Computed values

compound  symmetry  system  method  result
YBaBSe4  P21/m, no. 11  point defect La_Ba, 1 of 8 replaced  r²SCAN  length of lattice vector a 6.509 Å; lattice parameter b 6.690 Å; unit-cell parameter c 8.492 Å; average nearest-neighbor distance at the 8-coordinate dopant site 3.228 Å; relative change in volume per atom -1.242 %
Nb2Ge  I4/mcm  neutral Ge vacancy, 24-atom cell  MS-B86bl  near-Fermi-level density of states (DOS, window half-width ≈ 0.4 eV) 0.764 states/eV per atom